First-principles data

r²SCAN+rVV10 predicts that the reaction O-H* + O-BF2* → (O)2BF* + HF (later ligand exchange; following O-H* + BF3 → O-BF2* + HF; the grafted B is bonded to one O and one OH of the surface) on a-SiO2 surface with an areal OH density of 4.1 × 10¹⁴ cm⁻² (simulation cell of area 1.45 nm²) (remark: one patch of a glass that a learned potential made) has a TS bond length of the new H-F bond of 1.24 Å, a TS bond length of the scissile O-H bond of 2.69 Å, a TS bond length of the scissile B-F bond of 1.68 Å and a lower limit for the imaginary reaction-coordinate frequency of the activated complex of 425 cm^-1.